RP-type layered perovskite Ba₄Zr₃O₁₀, strained film, (001) orientation, -2% biaxial strain, space group Cmce, axes per the ideal Ruddlesden–Popper cell, a ≤ b by PBEsol on r²SCAN+rVV10 geometries (remark: not checked against measurements; the Ruddlesden-Popper cell can't hold tilts that may lower it) -> mean Born effective charge of Ba along a 2.66 e, mean Born effective charge of Ba along b 2.66 e, mean Born effective charge of Ba along c 2.89 e, mean Born effective charge of Zr along a 6.12 e, mean Born effective charge of Zr along b 6.12 e, mean Born effective charge of Zr along c 5.49 e
perovskite-type BaTiO₃ in which strontium replaces 4 of the barium atoms and hafnium replaces 4 of the titanium atoms in 8 formula units, single quasirandom supercell with P1 symmetry at zero stress, pseudocubic axes a, b, c from shortest to longest by PBEsol on r²SCAN+rVV10 geometries (remark: not checked against measurements) -> mean Born effective charge of Ba along a 2.73 e, mean Born effective charge of Ba along b 2.79 e, mean Born effective charge of Ba along c 2.74 e, mean Born effective charge of Sr along a 2.56 e, mean Born effective charge of Sr along b 2.56 e, mean Born effective charge of Sr along c 2.62 e
perovskite BaTiO₃ with 1 Y substituting for Ti and 1 H interstitial per 8 formula units, minimum-energy configuration among those sampled, fully optimized, P1 symmetry, a ≤ b ≤ c in pseudocubic notation by PBEsol on r²SCAN+rVV10 geometries (remark: not checked against measurements) -> mean Born effective charge of Ba along a 2.78 e, mean Born effective charge of Ba along b 2.80 e, mean Born effective charge of Ba along c 2.78 e, mean Born effective charge of Ti along a 5.86 e, mean Born effective charge of Ti along b 5.54 e, mean Born effective charge of Ti along c 5.20 e
perovskite-phase BaZrO₃ with Ba and O vacancies (1 and 1, respectively, per 8 formula units), minimum-energy configuration among those tried, full stress relaxation, space group 38, pseudocubic axes a ≤ b ≤ c by PBEsol on r²SCAN+rVV10 geometries (remark: not checked against measurements) -> mean Born effective charge of Ba along a 2.64 e, mean Born effective charge of Ba along b 2.64 e, mean Born effective charge of Ba along c 2.79 e, mean Born effective charge of Zr along a 6.05 e, mean Born effective charge of Zr along b 6.05 e, mean Born effective charge of Zr along c 5.55 e